Simulation summary

When Ti3CoSi4 (Pm) is calculated with GGA-PBEsol, the avg. NN distance at the Co site (7 neighbors) is 2.449 Å.